Simulation summary

Calculations on the reaction Zr(CH3CH(CH2)CH3)F3* → Zr(CH3C(CH2)CH3)F3* + H* on Al-terminated D023-ZrAl3(110) with r²SCAN+rVV10//rev-vdW-DF2 (remark: this method puts whole depositions too far uphill) yield a reaction energy relative to isolated adsorbed species, without coadsorbate interactions of 0.10 eV. Calculations on the ligand transfer F* + AlCl(CH3)2 → Cl* + AlF(CH3)2, which hands Cl to a top In atom (originally bonded to 3 O and 3 F) on F-covered bixbyite In2O3(111) with 3.4 F atoms per nm² (1.78 nm² surface cell) with r²SCAN+rVV10 (remark: not checked against measurements) yield an overall reaction energy, separated reactants to separated products of -0.60 eV, a reaction energy before product desorption, relative to the separated reactants of -2.88 eV and a ΔE_des of the gaseous product of 2.28 eV. Calculations on the ligand transfer O* + CCl4 → O-CCl3* + Cl*, which hands Cl to a top Ca atom (originally bonded to 5 O) on adsorbate-free CaO(100) (1.37 nm² surface cell) with r²SCAN+rVV10 (remark: not checked against measurements) yield an E(product) − E(separated reactants) of -2.93 eV. With optB88-vdW//rev-vdW-DF2, we obtain for dissociation of adsorbed Si3H8 into adsorbed SiH3SiH2SiH2 and adsorbed H on Si-terminated MnP-type RhSi(011) (axes b < a < c) precovered with 12.6 Si atoms/nm² (surface cell area 1.58 nm²) (remark: not checked against measurements; the search may have missed a lower arrangement of the layer) a reaction energy relative to isolated adsorbed species, without coadsorbate interactions of -0.73 eV. With r²SCAN on r²SCAN+rVV10 geometries, we obtain for the reaction S-S + H2O → S-OH + H-S of one molecule with one S-S bond in amorphous GeS2 network (averaged over 3 representative bonds) (remark: the same calculation in r2SCAN+rVV10 missed its lab check on reaction energies; a learned potential made the glass; many such bonds gave no path) a Δ_rE relative to the infinitely separated molecule and glass, negative if exoergic of 0.85 eV. With r²SCAN+rVV10//rev-vdW-DF2, we obtain for bond scission in adsorbed CH3C(CH3)NCH yielding CH3C(CH2)NCH* + H* on the Ni/Si termination of NiSi(010) (Miller indices for b < a < c) (remark: not checked against measurements) a reaction energy relative to isolated adsorbed species, without coadsorbate interactions of -0.41 eV. Calculations on the reaction HCOOH* → HCO* + OH* on Mo(110) precovered with 1.1 PhMe per nm² (surface cell area 1.75 nm²) with RPBE//rev-vdW-DF2 (remark: not checked against measurements) yield a reaction energy relative to isolated adsorbed species, without coadsorbate interactions of -1.37 eV. Calculations on the decomposition of surface-bound CH3CCHC to surface-bound CH2CCHC and hydrogen adatom on Ir(100) with optB88-vdW//rev-vdW-DF2 (remark: not checked against measurements) yield a reaction energy relative to isolated adsorbed species, without coadsorbate interactions of -0.03 eV. Calculations on the reaction N2O* → N2* + O* on Ru(0001) precovered with 2.9 tmm per nm² (1.02 nm² cell, tmm: trimethylenemethane) with r²SCAN+rVV10//rev-vdW-DF2 (remark: not checked against measurements) yield a reaction energy relative to isolated adsorbed species, without coadsorbate interactions of -2.68 eV. With RPBE//rev-vdW-DF2, we obtain for the elementary step *MoOBr → *MoO + *Br on tetragonal-phase MoSi2(110) with mixed Mo/Si termination (remark: this method puts whole depositions too far uphill) a reaction energy relative to isolated adsorbed species, without coadsorbate interactions of 1.19 eV. With optB88-vdW//rev-vdW-DF2, we obtain for Pt(CH2)(CH3)(CO)2* → Pt(CH3)(CO)2* + CH2* on Pt(111) (remark: this method puts whole depositions too far uphill; a bond is so stretched that an adsorbate may be little more than its pieces; a ligand is bound by another atom than usual) a reaction energy relative to isolated adsorbed species, without coadsorbate interactions of 0.16 eV. With r²SCAN+rVV10, we obtain for the reaction Ge-Se + H2S → Ge-SH + H-Se of one molecule with one Ge-Se bond in amorphous GeSe2 network (lowest obtained in a survey of bonds of the same type) (remark: this method missed its lab check on reaction energies; a learned potential made the glass) a Δ_rE relative to the infinitely separated molecule and glass, negative if exoergic of -0.19 eV. Calculations on the reaction CoCp(CO)2* → Co(CO)2* + (Cp)* on Co(0001) with optB88-vdW//rev-vdW-DF2 (remark: this method puts whole depositions too far uphill) yield a reaction energy relative to isolated adsorbed species, without coadsorbate interactions of -0.01 eV. Calculations on the reaction CCHCHCHC* → CCHCHCC* + H* on Al/Ru-terminated RuAl(110) with RPBE//rev-vdW-DF2 (remark: not checked against measurements) yield a reaction energy relative to isolated adsorbed species, without coadsorbate interactions of 0.56 eV. Calculations on the reaction Ga-O + HF → Ga-F + H-O of one molecule with one Ga-O bond in amorphous Ga2O3 network (averaged over 3 representative bonds) with r²SCAN on r²SCAN+rVV10 geometries (remark: the same calculation in r2SCAN+rVV10 missed its lab check on reaction energies; a learned potential made the glass; the search is unsure in glasses with a metal; many such bonds gave no path; at some sites the attacked bond doesn't fully break; at some sites it includes a lasting rearrangement of the glass) yield a Δ_rE relative to the infinitely separated molecule and glass, negative if exoergic of -0.25 eV. With rev-vdW-DF2 on r²SCAN+rVV10 geometries, we obtain for the reaction Al-N + NH3 → Al-NH2 + H-N of one molecule with one Al-N bond in amorphous Al3O3N network (averaged over 3 representative bonds) (remark: the same calculation in r2SCAN+rVV10 missed its lab check on reaction energies; a learned potential made the glass; the search is unsure in glasses with a metal; at some sites the attacked bond doesn't fully break; at some sites it includes a lasting rearrangement of the glass) a Δ_rE relative to the infinitely separated molecule and glass, negative if exoergic of 2.07 eV. Calculations on Al(C2H5)Cl* → Al(C2H5)* + Cl*, Al/Cu-terminated θ-CuAl2(101) with rev-vdW-DF2 (remark: this method puts whole depositions too far uphill) yield a reaction energy relative to isolated adsorbed species, without coadsorbate interactions of 0.00 eV. With RPBE//rev-vdW-DF2, we obtain for the reaction (MeCp)* → cyclo[C(CH2)CHCHCHCH]* + H* on Si-terminated ZrSi2(021) (axes c < a < b) (remark: not checked against measurements) a reaction energy relative to isolated adsorbed species, without coadsorbate interactions of -0.27 eV. Calculations on the reaction Rh(cod)(Cp)* + O* → Rh(Cp)* + cyclo[CH(O)CH2CH2CHCHCH2CH2CH]* on Rh(211) (cod: 1,5-cyclooctadiene) with r²SCAN+rVV10//rev-vdW-DF2 (remark: this method puts whole depositions too far uphill; an adsorbate's ring lies on the surface, and has nearly left its metal; the slab's lower magnetic state isn't used) yield a reaction energy relative to isolated adsorbed species, without coadsorbate interactions of -0.87 eV. Calculations on the reaction SiH2Cl2* → SiH2Cl* + Cl* on Si-terminated CoSi2(111) precovered with 3.6 CO per nm² (surface cell area 1.12 nm²) with optB88-vdW//rev-vdW-DF2 (remark: not checked against measurements) yield a reaction energy relative to isolated adsorbed species, without coadsorbate interactions of -0.25 eV. With optB88-vdW//rev-vdW-DF2, we obtain for Cl atom transfer from adsorbed SiCl3CH3 to the Si-terminated Mo5Si3(110) surface, leaving SiCl2CH3* (remark: not checked against measurements) a reaction energy relative to isolated adsorbed species, without coadsorbate interactions of -1.29 eV. With r²SCAN+rVV10//rev-vdW-DF2, we obtain for the reaction Hf(NH2)CpCl3* → HfCpCl3* + NH2* on Hf/N-terminated HfN(100) (remark: this method puts whole depositions too far uphill) a reaction energy relative to isolated adsorbed species, without coadsorbate interactions of 0.03 eV. With r²SCAN on r²SCAN+rVV10 geometries, we obtain for the reaction Si-O + CH3OH → Si-OCH3 + H-O of one molecule with one Si-O bond in amorphous La2Si2O7 network (for cleavage of one typical Si–O bond of length 1.64 Å, Si center bound to 4 O, departing O bound to 1 Si and 2 La, angles at O of 86° and 165° to the bond) (remark: the same calculation in r2SCAN+rVV10 missed its lab check on reaction energies; a learned potential made the glass; other bonds change too; the search is unsure in glasses with a metal; the molecule splits at another bond first) a Δ_rE relative to the infinitely separated molecule and glass, negative if exoergic of 1.37 eV. With RPBE//r²SCAN+rVV10, we obtain for the reaction SbH* → Sb* + H* (decomposition of an adsorbed fragment; the group's H moves to a surface Ge atom that is two bonds from its site) bridging the two atoms of one dimer (Ge and Ge) on otherwise clean Ge(001)-2×1 (2.56 nm² cell) (remark: not checked against measurements) a reaction energy (negative = exothermic) of 0.18 eV. With optB88-vdW//rev-vdW-DF2, we obtain for the reaction SiH2Cl2* → SiHCl2* + H* on Si-terminated NbSi2(10-12) precovered with 7.8 CH3O per nm² (surface cell area 1.53 nm²) (remark: not checked against measurements; the surface itself rearranges; an adsorbed state may be short-lived; it may split as it lands) a reaction energy relative to isolated adsorbed species, without coadsorbate interactions of 0.79 eV. With r²SCAN on r²SCAN+rVV10 geometries, we obtain for the reaction Si-O + HF → Si-F + H-O of one molecule with one Si-O bond in amorphous Y2Si2O7 network (averaged over 2 representative bonds) (remark: the same calculation in r2SCAN+rVV10 missed its lab check on reaction energies; a learned potential made the glass; the search is unsure in glasses with a metal; many such bonds gave no path) a Δ_rE relative to the infinitely separated molecule and glass, negative if exoergic of 0.53 eV. With HSE06-D3(BJ)//r²SCAN+rVV10, we obtain for the reaction BCl3(g) → BCl2* + Cl* (dissociative adsorption; BCl2 goes to the Ge atom and Cl to the Sn atom) at neighbouring atoms of two dimers in one row (bare Ge and bare Sn) on otherwise H-passivated Ge(001)-2×1 surface (2.56 nm² surface cell) (remark: not checked against measurements) an energy of the product relative to the separated reactants of -1.77 eV. With rev-vdW-DF2 on r²SCAN+rVV10 geometries, we obtain for the reaction Si-O + H2 → Si-H + H-O of one molecule with one Si-O bond in amorphous SiOₓ with x = 1.75 (modelled as Si40O70) (mean over 3 typical bonds) (remark: the same calculation in r2SCAN+rVV10 missed its lab check on reaction energies; the glass is a bond-switching model) a Δ_rE relative to the infinitely separated molecule and glass, negative if exoergic of 1.67 eV. With rev-vdW-DF2//r²SCAN+rVV10, we obtain for the ligand transfer F* + SiHCl(CH3)2 → Cl* + SiHF(CH3)2, which hands Cl to a top Al atom (originally bonded to 5 F) on α-AlF3 (11-20) surface (1.39 nm² surface cell) (remark: not checked against measurements; the ligand ends on another atom) a reaction energy from the deepest bound state found to the separated products of 1.24 eV. With r²SCAN+rVV10, we obtain for the reaction C2H5* → H* + C2H4(g) (β-hydride elimination; the group's β H atom goes to a surface P atom that is bonded to its site) at two bonded surface atoms (In-C2H5 and bare P) on otherwise clean InP(111)A-2×2 (1.80 nm² surface cell) (remark: not checked against measurements) an E_rxn to fully separated products of 0.95 eV, a surface reaction energy excluding product desorption of 0.69 eV and an energy of desorption of the gaseous product of 0.26 eV. With rev-vdW-DF2 on r²SCAN+rVV10 geometries, we obtain for the reaction Ge-O + NH3 → Ge-NH2 + H-O of one molecule with one Ge-O bond in amorphous GeO2 network (d(Ge–O) = 1.76 Å for one typical bond, attacked Ge: O at 1.76, 1.76, 1.76, 1.77 Å, leaving O: 2 Ge, angle to the bond 126°) (remark: the same calculation in r2SCAN+rVV10 missed its lab check on reaction energies; a learned potential made the glass; other bonds change too; includes a lasting rearrangement of the glass) a Δ_rE relative to the infinitely separated molecule and glass, negative if exoergic of -0.10 eV. Calculations on the reaction Ti(N(CH3)2)2Cl2* + SiI3* → Ti(N(CH3)2)2Cl* + SiClI3* on Si/Ti-terminated Ti5Si3(0001) with optB88-vdW//rev-vdW-DF2 (remark: this method puts whole depositions too far uphill; the program warned about an electronic state; an adsorbed state has a lower form, perhaps behind a barrier; a pose with a barely broken bond is lower) yield a reaction energy relative to isolated adsorbed species, without coadsorbate interactions of 2.07 eV.